Computed values

Formula  Space group  Case  Method  E<sub>f</sub> [eV/atom]
Sr4Pd5As3  P-6m2  -  r2SCAN  -0.93
rubidium aluminate  #227  -  r2SCAN  -2.75
Ca<sub>2</sub>Ga<sub>4</sub>Si<sub>5</sub>O<sub>18</sub>  #66  -  r2SCAN  -2.75
MnAl<sub>2</sub>Si  #14  spin-paired calculation  r2SCAN  -0.16